formula & symmetry & case & method & remark & result \\
\hline
a Si vacancy with added H near the interface of HfO2 on Si(001) & - & 3.1 Å into the Si from interface 1, the upper (001) face of Si against HfO2 & HISS & one site in one model; a metastable level in HSE06; the passivant doesn't stay bonded at the defect; includes a wider rearrangement of the stack; the defect moves or rebonds away from this site; its depth differs with its charge; the same calculation in HSE06 missed its lab check & (+1/0) charge transition level above the Si VBM 1.11 eV \\
amorphous indium-gallium oxide (1:5 In:Ga) & - & O atom (bonded to 2 In and 2 Ga; 3.94 Å from the defect) at an O vacancy (charge +2; the missing O was bonded to 3 Ga; nearest metals Ga at 2.1 Å, Ga at 2.3 Å, Ga at 2.7 Å, Ga at 2.7 Å and Ga at 3.8 Å) & HSE06 on r²SCAN geometries & such values missed their lab check; a learned potential made the glass & ¹⁷O quadrupolar coupling constant C_Q 2.77 MHz \\
isolated slab with 6 metal-atom layers built from bulk non-polar Pbcn ZrO$_{2}$ in the (100) orientation & - & indexed on a 5.0 × 5.6 × 5.2 Å cell, with 1 HF taken up on each face per 29 Å² cell & one-shot HSE06 on r²SCAN+rVV10 orbitals and geometries & not checked against measurements; the Pbcn crystal isn't quite a minimum; the bare film is only metastable & energy of adsorption on the initially bare film, per HF (negative when energetically favoured) -2.608 eV \\
alpha-alumina & - & interstitial Ir atom, charge -2, spin 1/2, about C1 symmetry, nucleus: O with 3 Al at 1.81 to 1.92 Å and 1 Ir at 2.31 Å, part of the defect, 2.31 Å from the atom with the most spin & HSE & a lower, rearranged state exists & ¹⁷O A-tensor eigenvalue of smallest magnitude -79.9 MHz; ¹⁷O HFC principal value A$_{ii}$ (second largest in magnitude) -80.4 MHz; oxygen-17 hyperfine interaction tensor eigenvalue farthest from zero -160 MHz; core-polarization contribution to the ¹⁷O isotropic hyperfine coupling constant 20.7 MHz \\
sinoite (disilicon dinitride oxide) & - & pair made of O on the N site and a F substitutional on O, charge +1, spin 1/2, about C1 symmetry, nucleus: N with 3 Si at 1.71 to 1.75 Å, 1.71 Å from the atom with the most spin & DD-PBE0 on HSE06 geometries & this charge is never the stable one & isotropic ¹⁴N hfcc 20.9 MHz; dipolar hyperfine coupling T of ¹⁴N (A∥ = A$_{iso}$ + 2T) 2.82 MHz; C$_{Q}$(¹⁴N) -2.17 MHz; Voronoi spin population of the atom 0.053 electrons \\
gas-phase proton-transfer reaction BBr$_{3}$ + CH$_{3}$C(O)OH → BBr$_{2}$OC(CH$_{3}$)(O) + HBr & - & - & ωB97X-D3(BJ) & - & length of the newly formed B–O bond in the first product 1.35 Å; Mayer bond order of the new B-O bond in the first product 1.43; first product's Hirshfeld charge on boron 0.18 e; interatomic distance R(H-Br) of the newly created bond in the second product 1.42 Å; Mayer bond order between the newly bonded H and Br atoms in the second product 0.99 \\
monoclinic HfO2 & P21/c & Ta on Hf's site next to interstitial H, net spin 0 μB at charge +2 and 1 μB at charge +1, in a metastable form at charge +1 & DD-r²SCAN & one charge is never the lowest (negative U); the pair isn't bound at some charges; from an extrapolated curve; such barriers missed their lab check, and real ones can be far lower & classical thermal barrier for electron capture from the 1D configuration-coordinate model, starting charge state +2 0.25 eV \\
amorphous SiO$_{2}$ with a monoclinic HfO$_{2}$(001) overlayer & - & O atom (bonded to 2 Si at 1.61 to 1.67 Å with an angle of 131°; 3.4 Å from the defect's centre; 2.7 Å into the amorphous SiO2 from the interface) at an O vacancy with added 2 F (charge 0; 0.1 Å into the amorphous SiO2 from the interface) in a stack & HSE06 ΔSCF & atoms' shifts narrowly missed their lab check; one small model of the interface; atoms move off their sites & ΔBE (O 1s, same atom, with defect minus without) -0.03 eV \\